Calculations on Zr2Ti2PbSb in I4mm with PBEsol+DMFT yield a highest long-lived on-site d-electron moment in the paramagnetic (PM) phase of 0.396 μ_B, a largest instantaneous d-shell magnetic moment of 1.697 μ_B and a quasiparticle mass renormalisation of 1.333.
With PBEsol+DMFT, we obtain for tetragonal YMn2GeSi in I4mm a highest long-lived on-site d-electron moment in the paramagnetic (PM) phase of 1.983 μ_B and a largest instantaneous d-shell magnetic moment of 2.640 μ_B.
Calculations on trigonal TlCdRhCl6 in P312 with PBEsol+DMFT yield a highest long-lived on-site d-electron moment in the paramagnetic (PM) phase of 0.000 μ_B and a largest instantaneous d-shell magnetic moment of 1.093 μ_B.
Calculations on trigonal ScPd2AgGa2 in P-3m1 with PBEsol+DMFT yield a highest long-lived on-site d-electron moment in the paramagnetic (PM) phase of 0.007 μ_B, a largest instantaneous d-shell magnetic moment of 0.737 μ_B and a quasiparticle mass renormalisation of 1.009.
Calculations on orthorhombic TiRu2 in Cmmm with PBEsol+DMFT yield a highest long-lived on-site d-electron moment in the paramagnetic (PM) phase of 0.171 μ_B, a largest instantaneous d-shell magnetic moment of 1.571 μ_B and a quasiparticle mass renormalisation of 1.208.
With PBEsol+DMFT, we obtain for NbO in Pm-3m (+1% uniaxial strain along [111]) a highest long-lived on-site d-electron moment in the paramagnetic (PM) phase of 0.099 μ_B, a largest instantaneous d-shell magnetic moment of 1.581 μ_B and a quasiparticle mass renormalisation of 1.127.
With PBEsol+DMFT, we obtain for monoclinic Rh3Si2 in C2/m a highest long-lived on-site d-electron moment in the paramagnetic (PM) phase of 0.022 μ_B, a largest instantaneous d-shell magnetic moment of 1.168 μ_B and a quasiparticle mass renormalisation of 1.079.
Calculations on cubic MgNi3S4 in P-43m (strained +3% in shear between [001] and [110]) with PBEsol+DMFT yield a highest long-lived on-site d-electron moment in the paramagnetic (PM) phase of 0.215 μ_B, a largest instantaneous d-shell magnetic moment of 1.109 μ_B and a quasiparticle mass renormalisation of 1.507.
Calculations on rhombohedral MgScCo3Ni in R3m with PBEsol+DMFT yield a highest long-lived on-site d-electron moment in the paramagnetic (PM) phase of 0.564 μ_B, a largest instantaneous d-shell magnetic moment of 1.505 μ_B and a quasiparticle mass renormalisation of 1.981.
Calculations on cubic ZrMnZn4 in F-43m with PBEsol+DMFT yield a highest long-lived on-site d-electron moment in the paramagnetic (PM) phase of 2.036 μ_B and a largest instantaneous d-shell magnetic moment of 2.772 μ_B.
With PBEsol+DMFT, we obtain for tetragonal Co2CuIn in P4/mmm a highest long-lived on-site d-electron moment in the paramagnetic (PM) phase of 1.161 μ_B, a largest instantaneous d-shell magnetic moment of 1.676 μ_B and a quasiparticle mass renormalisation of 4.062.
With PBEsol+DMFT, we obtain for tetragonal VCuN in P4/nmm (at p = 12 GPa) a highest long-lived on-site d-electron moment in the paramagnetic (PM) phase of 0.207 μ_B, a largest instantaneous d-shell magnetic moment of 1.751 μ_B and a quasiparticle mass renormalisation of 1.267.
With PBEsol+DMFT, we obtain for tetragonal TiCrN in P4/nmm a highest long-lived on-site d-electron moment in the paramagnetic (PM) phase of 0.212 μ_B, a largest instantaneous d-shell magnetic moment of 1.950 μ_B and a quasiparticle mass renormalisation of 1.281.
With PBEsol+DMFT, we obtain for orthorhombic TiTa2Mo in Immm a highest long-lived on-site d-electron moment in the paramagnetic (PM) phase of 0.123 μ_B, a largest instantaneous d-shell magnetic moment of 1.726 μ_B and a quasiparticle mass renormalisation of 1.073.
Calculations on orthorhombic NiAu5 in Cmmm with PBEsol+DMFT yield a highest long-lived on-site d-electron moment in the paramagnetic (PM) phase of 0.526 μ_B, a largest instantaneous d-shell magnetic moment of 1.009 μ_B and a quasiparticle mass renormalisation of 2.086.
Calculations on HfRhBi in F-43m with PBEsol+DMFT yield a highest long-lived on-site d-electron moment in the paramagnetic (PM) phase of 0.008 μ_B and a largest instantaneous d-shell magnetic moment of 1.156 μ_B.
With PBEsol+DMFT, we obtain for tetragonal Sr2IrCoSi2 in P-4m2 a highest long-lived on-site d-electron moment in the paramagnetic (PM) phase of 0.086 μ_B, a largest instantaneous d-shell magnetic moment of 1.350 μ_B and a quasiparticle mass renormalisation of 1.076.
Calculations on tetragonal Na2RuO2Cl4 in I4/mmm with PBEsol+DMFT yield a highest long-lived on-site d-electron moment in the paramagnetic (PM) phase of 0.021 μ_B and a largest instantaneous d-shell magnetic moment of 1.528 μ_B.
With PBEsol+DMFT, we obtain for FeRh2Sn in I4/mmm (remark: not the ground state) a highest long-lived on-site d-electron moment in the paramagnetic (PM) phase of 2.877 μ_B and a largest instantaneous d-shell magnetic moment of 3.003 μ_B.
With PBEsol+DMFT, we obtain for monoclinic FeC2N2S2 in C2/m (-0.75% uniaxial strain parallel to [100]) (remark: not the ground state) a highest long-lived on-site d-electron moment in the paramagnetic (PM) phase of 3.758 μ_B and a largest instantaneous d-shell magnetic moment of 3.802 μ_B.
With PBEsol+DMFT, we obtain for orthorhombic NbWMoFe in Imm2 a highest long-lived on-site d-electron moment in the paramagnetic (PM) phase of 1.152 μ_B, a largest instantaneous d-shell magnetic moment of 2.058 μ_B and a quasiparticle mass renormalisation of 2.142.
Calculations on trigonal TiSn2O6 in P-31m (in the unit cell of ZrSn2O6) with PBEsol+DMFT yield a highest long-lived on-site d-electron moment in the paramagnetic (PM) phase of 0.000 μ_B and a largest instantaneous d-shell magnetic moment of 1.121 μ_B.
Calculations on ferroelectric LiNbO3 in R3c (-1% biaxial strain in the (0001) plane) with PBEsol+DMFT yield a highest long-lived on-site d-electron moment in the paramagnetic (PM) phase of 0.033 μ_B and a largest instantaneous d-shell magnetic moment of 1.359 μ_B.
With PBEsol+DMFT, we obtain for orthorhombic LiNi2As2 in Fmmm a highest long-lived on-site d-electron moment in the paramagnetic (PM) phase of 0.066 μ_B, a largest instantaneous d-shell magnetic moment of 0.992 μ_B and a quasiparticle mass renormalisation of 1.275.